DFT results

Ti2SnSiO8 (No. 47) by SevenNet-0 (machine-learned potential) → V/N 10.6 Å^3/atom